hexagonal Cu2 Li2 Te3 Zn1 (P63mc, hexagonal)
functional: r2SCAN
mass density: 5.73 g/cm^3
energy relative to the most stable decomposition products: 35 meV per atom
cohesive energy Ec: 2.98 eV per atom

tetragonal B1 Li2 O5 Ti1 (P4/nmm, tetragonal)
functional: r2SCAN
net magnetization: 0.11 μB/atom

monoclinic O7 P2 Th1 (C2/c, monoclinic)
functional: r²SCAN+rVV10
volume: 17.6 A^3/atom

rhombohedral Fe2 Ni1 O4 (R3m, rhombohedral)
functional: PBE+U
net magnetization: 0.71 μB/atom
measured: Fe2 Ni1 O4 (inverse spinel, Fd-3m): saturation moment per atom 0.329 μB (0 K)

rhombohedral Cd1 Mg4 N4 Zn1 (R-3m, rhombohedral)
functional: HSE06
calculated Eg: 2.22 eV

tetragonal B2 C1 Ni2 Pa1 (I4/mmm, tetragonal), compare: mixture
functional: LDA against the same mixture
LDA decomposition energy (compound minus competing-phase mixture): -18 meV per atom

FeNiAs (P-62m)
functional: r2SCAN
rigidity modulus: 52 GPa
elastic modulus (E): 140 GPa

hexagonal C7 Cr6 Re5 (P-6m2, hexagonal)
functional: r2SCAN
bulk modulus: 375 GPa

cubic Mn1 Nb1 (Pm-3m, cubic)
functional: r2SCAN
net magnetization: 0.00 μB/atom

monoclinic Ag2 F12 Mn3 (C2, monoclinic)
functional: PBE
mass density: 4.09 g/cm^3
energy relative to the most stable decomposition products: 46 meV per atom
cohesive energy Ec: 3.85 eV per atom
DOS(EF): 0.02 per eV per atom

monoclinic Ba1 N6 (P21/m, monoclinic)
functional: r²SCAN+rVV10
bulk modulus: 42 GPa
measured: bulk modulus 42 GPa

rhombohedral C1 I2 La2 (R-3m, rhombohedral)
functional: rev-vdW-DF2
net magnetization: 0.00 μB/atom

monoclinic Ba1 Se2 (C2/c, monoclinic)
functional: r²SCAN+rVV10
net magnetization: 0.00 μB/atom

TiFeCoGe (P4/nmm)
functional: r2SCAN
volume: 12.2 A^3/atom

cubic Au1 Er1 Sb1 (F-43m, cubic)
functional: r²SCAN+rVV10
volume: 25.0 A^3/atom

trigonal Ba1 O6 Te1 Ti1 (P312, trigonal)
functional: PBE
mass density: 4.85 g/cm^3
energy relative to the most stable decomposition products: -40 meV per atom
cohesive energy Ec: 5.38 eV per atom